Computed values

Within DFT (LDA), a bilayer of H-WSeTe (Se-W-Te from the bottom) midway between AbA BaB and AbA CbC stacking (sites lettered from the bottom, anions in capitals) (remark: not checked against measurements) is found to have an energy relative to AbA BaB stacking of 41.90 meV per unit cell, an interlayer spacing between the facing atomic planes of 3.393 Å and an electrostatic potential step (vacuum above minus below) of 1219.2 mV.